{"formula": "hexagonal boron nitride", "case": "Li interstitial defect (Li_i), best-case growth conditions for incorporation, μ_Li = -0.18 eV with the elemental standard state as zero", "xc": "r2SCAN+rVV10 with HSE06 band edges", "remark": "a lower state may be missing; not checked against measurements", "formation energy at the VBM for charge state +1 [eV]": -2.65, "midgap formation energy [eV]": 0.11}
{"formula": "a free-standing (011) film of 8 cation layers cut from polar orthorhombic (Pca21) HfO2", "case": "polar axis c, with 2 H2O taken up on each face and 1 × (H⁺ taken off on the positive face and H⁺ added on the negative face) per 37 Å² cell", "xc": "LDA on r2SCAN+rVV10 geometries", "remark": "not checked against measurements", "specific surface energy (mean of both faces, relative to the crystal and free H2O at 0 K) [J m-2]": 0.16, "energy above the monoclinic bulk (space group P21/c), with H2O referenced to the free molecule at 0 K [meV per cation]": 95.8, "energy of the parent bulk crystal relative to the bulk monoclinic (P21/c) phase [meV per cation]": 48.6}
{"formula": "amorphous In-Ga-Zn-O (In:Ga:Zn = 2:1:3)", "case": "12 O atoms (those within 4 Å of the defect) at an O vacancy (charge +2; the missing O was bonded to 2 In and 2 Zn; nearest metals Zn at 2.5 Å, Zn at 2.5 Å, In at 2.5 Å, In at 3.0 Å and Zn at 3.1 Å)", "xc": "r²SCAN", "remark": "not checked against measurements; a learned potential made the glass; without the cell's charged background, about 0.2 eV higher per unit of positive charge", "mean initial-state O 1s core-level shift (CLS) in binding energy vs. the same atoms without the defect [eV]": 0.20}
{"formula": "regular Si-O bond near the interface of SiO2 on Si0.5Ge0.5(001) strained to Si", "case": "0.6 Å into the Si0.5Ge0.5 from interface 1, total charge 0, reaction: Si-O + H2 → Si-H + H-O", "xc": "HSE", "remark": "one path at one site in one model; the reactants have a lower arrangement; not checked against measurements", "initial-state energy on the reaction path, measured from the bare neutral site and isolated H2 [eV]": 0.32}
{"formula": "reaction AlCpI2* → AlI2* + (Cp)* on Al/Ni-terminated NiAl(110)", "xc": "harmonic transition-state theory on RPBE//rev-vdW-DF2", "decadic logarithm of the forward rate coefficient in s⁻¹ at 200 °C": 5.9, "decadic logarithm of the forward rate coefficient in s⁻¹ at 300 °C": 6.8, "decadic logarithm of the forward rate coefficient in s⁻¹ at 400 °C": 7.4, "300 °C reverse rate constant per site at unit coverages, log10(k/s⁻¹)": 8.6, "log10 of the reaction probability per gas-surface collision at 300 °C": -8.0}
{"formula": "amorphous SiO2 with 4.1 OH per nm²", "case": "reaction [C4H11O2Si]* + Mo(CO)6 → [C4H11O2Si]Mo(CO)5* + CO at a full inhibitor layer of butyltrihydroxysilane (bound by Si(nBu)(OH)3 + H* → SiC4H11O2* + H2O; 2.8 per nm²), 1.45 nm² cell", "xc": "rev-vdW-DF2//r2SCAN+rVV10", "remark": "not checked against measurements; one patch of a glass that a learned potential made; the slab has a lower form", "final-state energy with products adsorbed, relative to reactants at infinite separation [eV]": 0.49}
{"formula": "gaseous CFClBrI", "case": "name: bromochlorofluoroiodomethane", "xc": "B2GP-PLYP-D3(BJ)//ωB97X-D3(BJ)", "remark": "not checked against measurements", "electron affinity (vertical) [eV]": 0.58, "adiabatic electron affinity E_ea [eV]": 1.63, "first VDE of the corresponding monoanion [eV]": 2.66}
{"formula": "amorphous In-Ga-Zn-O (In:Ga:Zn = 3:1:1)", "case": "O atom (bonded to 2 In and 2 Ga; 3.02 Å from the defect) at an O vacancy holding one H (charge -1; as H on metal; the missing O was bonded to 2 In and 2 Zn; nearest metals Ga at 1.6 Å, In at 1.6 Å, Zn at 2.1 Å, Ga at 3.2 Å and Zn at 3.4 Å)", "xc": "HSE06 on r2SCAN geometries", "remark": "such values missed their lab check; a learned potential made the glass; it may ionize in a larger cell; metals trap two of the electrons, and in HSE06 such forms are almost never as stable as charge +1", "¹⁷O quadrupolar coupling constant C_Q [MHz]": 3.61}
{"formula": "gas-phase dissociative ionization e⁻ + PH2Ph → PH2⁺ + Ph + 2 e⁻", "xc": "CCSD(T)//ωB97X-D3(BJ)", "remark": "not checked against measurements", "thermodynamic threshold (T = 0 K) [eV]": 13.29}
{"formula": "gas-phase dissociative electron attachment e⁻ + FeCpCl → FeCl + Cp⁻", "xc": "B2GP-PLYP-D3(BJ)//ωB97X-D3(BJ)", "remark": "not checked against measurements; a ground state's spin is unsure", "thermodynamic threshold (T = 0 K) [eV]": 1.94}
{"formula": "amorphous InGaZnO4 of low density (5.53 g/cm³)", "case": "In atom (neighbours O at 2.01, 2.16, 2.17, 2.22 and 2.29 Å; nearest metal In at 3.25 Å; 4.72 Å from the defect) at an O vacancy holding one H (charge 0; as H on metal; the missing O was bonded to 2 In and 1 Ga; nearest metals Ga at 1.7 Å, In at 2.6 Å, Ga at 2.9 Å, Zn at 3.2 Å and Ga at 3.5 Å)", "xc": "LAK on r2SCAN geometries", "remark": "not checked against measurements; a learned potential made the glass; it may ionize in a larger cell; the isotropic part lacks core polarization; this form is never the stable one in HSE06", "isotropic hyperfine parameter a for In-115 [MHz]": 137, "weakest principal hyperfine coupling to the indium-115 nucleus [MHz]": 134, "principal ¹¹⁵In hyperfine coupling constant of intermediate magnitude [MHz]": 135, "principal value of A(¹¹⁵In) with the largest magnitude [MHz]": 142}
{"formula": "gas-phase dissociative ionization e⁻ + Rh(hfac)(C2H4)2 → Rh(C2H4)2 + hfac⁺ (rearranged) + 2 e⁻", "case": "hfac: hexafluoroacetylacetonato", "xc": "PBE0-D3(BJ)//ωB97X-D3(BJ)", "remark": "not checked against measurements", "thermodynamic threshold (T = 0 K) [eV]": 14.05}